DFT results

## SnSi3Ge2N8 (space group Pm)
r²SCAN results
mixing enthalpy with respect to Pm SnGe5N8 and Pm SnSi5N8: 12.59 meV atom⁻¹